First-principles data

Within MGGAC, Zn2TiO4 in Fd-3m, no. 227 is found to have a calculated widest gap near the Fermi level of 4.030 eV and a calculated gap between filled and empty levels of 4.030 eV. In experiments on Zn2TiO4 (Fd-3m), the optical gap is 3.56 eV (cubic inverse spinel, direct Tauc plot, phase assigned within multiphase powder, diffuse reflectance Tauc plot).
Antimony replacing tellurium (site 1 of 2) in BaCu2Te2 in Pnma, no. 62 (1 out of 16) was studied in rev-vdW-DF2, where its calculated widest gap near the Fermi level equals 0.435 eV and its calculated gap between filled and empty levels equals 0.000 eV.